Computed values

crystal; symmetry; system; method; mean separation ⟨d⟩ between silicon and its 8 closest neighbors [Å]; mean separation ⟨d⟩ between germanium and its 8 closest neighbors [Å]
PtPdSiGe; No. 7; 2 + 2 superlattice; DFT-PBE; 2.627; 2.712